First-principles data

* SrCa2As2 (space group No. 164): r2SCAN and r2SCAN+rVV10 highest polar longitudinal frequency 255 cm-1
* RbGa3(SeO3)2F6 (space group No. 186): r2SCAN meta-GGA highest polar longitudinal frequency 901 cm-1
* CaFe2Sb2(PO4)6 (space group No. 148): r2SCAN+U and HSE06 highest polar longitudinal frequency 1300 cm-1
* BaSrSiO4 (space group No. 19): r2SCAN meta-GGA highest polar longitudinal frequency 1005 cm-1
* BaBe2(BO3)2 (space group No. 70): r2SCAN meta-GGA highest polar longitudinal frequency 1459 cm-1
* B3AsO6 (space group No. 5): r2SCAN meta-GGA highest polar longitudinal frequency 1542 cm-1
* SrInAlS4 (space group No. 63): r2SCAN and r2SCAN+rVV10 highest polar longitudinal frequency 496 cm-1
* Ca6RuO8 (space group No. 225): PBEsol+U highest polar longitudinal frequency 583 cm-1
* MnP4O11 (space group No. 14): r2SCAN+U and HSE06 highest polar longitudinal frequency 1406 cm-1
* Tl4CdI6 (space group P4/mnc): r2SCAN and r2SCAN+rVV10 highest polar longitudinal frequency 160 cm-1
* BaEr2Si3O10 (space group No. 11): r2SCAN meta-GGA highest polar longitudinal frequency 1089 cm-1
* K2NiF4-type dipotassium tetrafluorozincate: r2SCAN meta-GGA highest polar longitudinal frequency 478 cm-1
* PrTeCl (space group No. 129): r2SCAN and r2SCAN+rVV10 highest polar longitudinal frequency 249 cm-1
* lithium fluoroborate (space group No. 152): r2SCAN meta-GGA highest polar longitudinal frequency 1162 cm-1
* Ho2ZrS5 (space group No. 62): r2SCAN meta-GGA highest polar longitudinal frequency 367 cm-1
* Sr7CaPt2O12 (space group No. 155): r2SCAN meta-GGA highest polar longitudinal frequency 597 cm-1